DFT results

We ran MACE-MPA-0 (machine-learned potential) on a neutral O interstitial in LiBaInCl6 (P312) (27-atom cell, from the pure elements) and found that its formation energy is 0.48 eV.
When the (100) surface of Y5CS5 (C2/m) (11.5 Å film) is calculated with DFT-LDA, the computed band gap is 0.00 eV.
When Fe4CoPd2Cu (P4/mmm) is calculated with EAM (force field), the volume is 12.6 Å³/atom.
When the (11-20) face of ScAuSi (P-6m2) (4.2-Å-thick slab) is calculated with r2SCAN meta-GGA, the surface energy is 1.55 J/m2.
When Mg2GaPN4 (Pmn21) is calculated with DFT (PBEsol), the bulk modulus is 164 GPa.
When a carbon substitutional on nitrogen (C_N) (site 1 of 3) in YSc3In2N6 (C2) (1 of 18 replaced) is calculated with HSE06 hybrid DFT, the computed widest gap near the Fermi level is 1.975 eV and the computed gap between filled and empty levels is 0.000 eV.
When the (1 1 0) face of PdAg2GaF6 (P-1) (9.7-Å-thick slab) is calculated with DFT-LDA (remark: doubtful: the cells may differ in a second way, such as a distortion that only some of them made, so their differences needn't come from the stated change), the work function is 6.54 eV.
When a palladium substitutional on copper (Pd_Cu) in MgCu2GeTe4 (I-42m) (1 of 8 replaced) is calculated with vdW-DF2, the computed gap between filled and empty levels is 0.000 eV.